Computed values

r2SCAN predicts that monoclinic Ho3 S6 Tb1 (P21/m, monoclinic) (remark: 4f levels left out) has an E_hull of 3 meV atom⁻¹ and a calculated density of 6.14 g cm⁻³.